Within PBE+U, Dy2NiRuO6 in P21/c is found to have a heat of formation of -2.69 eV per atom.